First-principles data

[PET-OMat-S (machine-learned potential)] CaNiP2Pd (space group I-4m2, #119): lowest optical phonon frequency at Γ (imaginary shown as negative) = 93.14 cm^-1